Simulation summary

Formula; Space group; Case; Functional; Result; observed
RaGe4O9; P321; -; r²SCAN; "elastic shear modulus 50 GPa; Young's modulus 128 GPa"; -
Y4ThN4; I4/m; -; r²SCAN; formation energy -1.63 eV atom⁻¹; -
MgZrGa2; P4/mmm; (100) facet; r²SCAN; γ_surf 1.23 J/m2; -
Sc4GaS3; I4/mmm; (001) surface; r²SCAN; γ_surf 0.79 J/m2; -
SrCuGe3; I4mm; -; r2SCAN+rVV10; "mass density 6.23 g/cc; signed distance to the hull of all other phases (positive above) 28 meV/atom; cohesive energy per atom 4.01 eV atom⁻¹; density of states at the Fermi level 0.20 per eV per atom"; -
Sc2TiN3; I4/mmm; (001) facet; r²SCAN; r2SCAN E_ads(NH3, molecular) -0.56 eV; -
LuPt2Si2; I4/mmm; -; r²SCAN; "mass density 12.34 g/cc; signed distance to the hull of all other phases (positive above) 62 meV/atom; cohesive energy per atom 6.02 eV atom⁻¹; density of states at the Fermi level 0.52 per eV per atom"; -
Ba16TiSn7S32; P1; -; r²SCAN; r2SCAN high-frequency relative permittivity 4.96; -
Pb5Cu10Hg3Zn2S20; C2; (116) facet; r²SCAN; γ_surf 0.33 J/m2; -
MoCd11As24; P2; -; r2SCAN+rVV10; net magnetization 0.00 μB/atom; -
Zr2TiC2; C2/m; native carbon interstitial; r²SCAN; "binding energy of a single interstitial C atom 1.71 eV; volume change on inserting one C atom 2.3 Å³; change in total cell magnetisation on addition of one carbon atom 0.00 μ_B"; -
Fe5Al2Si; I4/mmm; -; r²SCAN; "maximum local magnetic moment 2.71 μ_B; saturation magnetisation μ_0M_s 0.00 T; spin polarization ratio at the Fermi energy (absolute value) 0.00 %; energy by which FM order is favored over the best competing order -17 meV per magnetic atom"; -
Zn3TeS2; Cc; sodium interstitial defect; the study of a defect (r2SCAN, against HSE06's band edges); "energy of formation of the defect with the Fermi energy at the gap centre, in the growth limit that favours it 1.23 eV; interstitial formation energy at mid-gap (elemental reference) 0.10 eV"; -
TlCr3S5; C2/m; -; r2SCAN+rVV10; "mass density 5.10 g/cc; signed distance to the hull of all other phases (positive above) -11 meV/atom; cohesive energy per atom 4.21 eV atom⁻¹"; -
Cu3POSe3; Cm; ruthenium-on-phosphorus substitution; the study of a defect (r2SCAN, against HSE06's band edges); "energy of formation of the defect with the Fermi energy at the gap centre, in the growth limit that favours it 3.34 eV; defect formation energy E_f (most stable site, E_F at mid-gap, growth conditions favoring the defect) 3.34 eV"; -
chalcostibite CuSbS2; Pnma; (001) surface; r²SCAN; ionization potential 4.39 eV; CuSbS2 (Pnma): ionisation energy = 4.98 eV (thermally treated, after in vacuo surface cleaning, residual Na and oxide, XPS)